First-principles data

At the HSE06 ΔSCF on r2SCAN+rVV10 geometries level, an F atom (bonded to 2 Al of the surface) of reacted CF2 (split into C (on Al and N) and 2 × F (on Al)) on partially F-terminated AlN(0001) (three F to every four top Al atoms) (surface coverage 1.00 nm⁻²) (remark: not checked against measurements; the slab has an unscreened polarization field; other products may be lower) shows a core-level F 1s binding-energy shift (relative to F bonded to C in gaseous CF2) of -1.55 eV.
According to r2SCAN+rVV10, the reaction La-O + H2 → La-H + H-O of one molecule with one La-O bond in amorphous La2O3 network (at one 2.39 Å bond picked for a low transition state and for a low product, with the attacked La bonded to 6 O, and the leaving O to 3 La at angles of 105° and 106° to the bond, in the product) (remark: a learned potential made the glass; other bonds change too; the attacked bond doesn't fully break) has a Bader charge of the attacked La of 2.10 e, a Bader charge of the leaving O of -1.42 e, a Bader charge of the molecule's attacking H of -0.65 e and a Bader charge of the transferred H of 0.64 e.
According to HSE06 ΔSCF on r2SCAN+rVV10 geometries, a surface O atom (bonded to 3 Hf, and to Ta of the adsorbate; 1.2 Å below the adsorbate-free surface's top heavy atom) beside the adsorbed product of the step O-H* + Ta(NMe2)5 → O-Ta(NMe2)4* + HNMe2 on hydroxylated monoclinic HfO2(-111), with 2.3 terminal OH, 2.3 bridging OH and 2.3 H2O per nm² (coverage 0.76 per nm²) (remark: its lab check passed, but had no case like this; the product may have lower forms) has a core-level O 1s binding energy (from the vacuum level of the adsorbate-free surface, calibrated to one measured line) of 534.80 eV and a core-level O 1s binding-energy shift (relative to the substrate's own line) of 0.08 eV.
According to G0W0@ωB97X-D3(BJ)//ωB97X-D3(BJ), gaseous Sn(NHMe)(NEtMe) (name: (ethylmethylamido)(methylamido)tin) (remark: not checked against measurements) has a binding energy of occupied level 14 (counted from the highest, with levels of like energy grouped) of 19.3 eV, a binding energy of occupied level 15 (counted from the highest, with levels of like energy grouped) of 21.2 eV, a binding energy of occupied level 16 (counted from the highest, with levels of like energy grouped) of 21.5 eV, a binding energy of occupied level 17 (counted from the highest, with levels of like energy grouped) of 23.7 eV, a binding energy of occupied level 18 (counted from the highest, with levels of like energy grouped) of 26.4 eV and a binding energy of occupied level 19 (counted from the highest, with levels of like energy grouped) of 27.1 eV.